First-principles data

the gas-phase reaction SeH(OMe) → SeH2 + HCHO; r2SCAN-D4//PBE0-D3(BJ) (remark: not checked against measurements); ΔH_rxn at 298 K: -13.2 kJ/mol
gas-phase reaction AlHCl2 → AlCl2 + H; PBE0-D3(BJ) (remark: not checked against measurements); ΔrH(298 K): 331.0 kJ/mol; entropy change of the reaction at 298 K and 1 bar: 116 J/(mol K)
homogeneous gas reaction TiI4 + CH3 → TiI3 + CH3I (abstraction route); CCSD(T)//ωB97X-D3(BJ) (remark: the same calculation in ωB97M-V missed its lab check on transition metals' reaction enthalpies); ΔrH(298 K): 12.0 kJ/mol
the gas-phase reaction Al(iPr)3 + HF → Al(iPr)2F + C3H8; ωB97M-V//PBE0-D3(BJ); ΔH_rxn at 298 K: -210.1 kJ/mol; ΔG_rxn at 298 K and 1 bar: -217 kJ/mol; ΔG_rxn at 500 K and 1 bar: -224 kJ/mol; ΔG_rxn at 700 K and 1 bar: -229 kJ/mol
the gas-phase ligand exchange GaF3 + SiH3N(CH3)2 → Ga(N(CH3)2)F2 + SiH3F; ωB97M-V//ωB97X-D3(BJ) (remark: not checked against measurements); ΔrH(298 K): -56.8 kJ/mol; Gibbs free energy of reaction at 100 °C and 1 bar: -53.9 kJ/mol; Gibbs free energy of reaction at 200 °C and 1 bar: -52.8 kJ/mol; Gibbs free energy of reaction at 300 °C and 1 bar: -51.5 kJ/mol; Gibbs free energy of reaction at 400 °C and 1 bar: -50.2 kJ/mol
gas-phase reaction NHCHCHNH → NHCHCNH + H; rev-vdW-DF2//PBE0-D3(BJ) (remark: not checked against measurements); ΔrH(298 K): 372.9 kJ/mol
gas-phase reaction Al(C2H5)2(dmap) → AlH(C2H5)(dmap) + C2H4, dmap: 1-dimethylamino-2-propoxide; r2SCAN-D4//PBE0-D3(BJ) (remark: the same calculation in ωB97M-V missed its lab check); ΔrH(298 K): 124.0 kJ/mol
the gas-phase silylation Rh(EtCp)(chd) + SiH4 → Rh(SiH3)(chd) + EtCpH, EtCpH: 1-ethylcyclopentadiene, chd: 1,3-cyclohexadiene; r2SCAN-D4//ωB97X-D3(BJ) (remark: not checked against measurements); ΔrH(298 K): 195.1 kJ/mol
the gas-phase abstraction AlCl3 + CH3 → AlCl2 + CH3Cl; PW6B95-D3(BJ)//ωB97X-D3(BJ); ΔrH(298 K): 121.6 kJ/mol
the gas-phase reaction HF + cyclo[OSiH2OSiH2] → HOSiH2OSiH2F, second reactant: a molecular model of a siloxane ring of two Si; surface modeled: silica; PW6B95-D3(BJ)//ωB97X-D3(BJ) (remark: not checked against measurements); ΔrH(298 K): -160.4 kJ/mol
gas-phase silyl group transfer between HfF4 and SiH2Cl2 producing Hf(SiHCl2)F3 and HF; PW6B95-D3(BJ)//ωB97X-D3(BJ) (remark: not checked against measurements); ΔrH(298 K): 210.5 kJ/mol
gas-phase protolysis MoH2Cp2 + HI → MoHCp2I + H2; PW6B95-D3(BJ)//ωB97X-D3(BJ) (remark: the same calculation in ωB97M-V missed its lab check on transition metals' reaction enthalpies); ΔrH(298 K): -83.1 kJ/mol